trisodium arsenide (Na3As) (P6_3/mmc); PBE; bulk modulus: 23 GPa; vs observed: bulk modulus 24.5 GPa (α)
CsCl-type potassium iodide; PBE; bulk modulus: 13 GPa; vs observed: bulk modulus 24.2 GPa (8-coordinate, high-pressure phase)
MgSnP2 (P3m1); SevenNet-l3i5 (machine-learned potential); bulk modulus: 49 GPa
VNiSi (F-43m); PET-OMat-S (machine-learned potential); bulk modulus: 158 GPa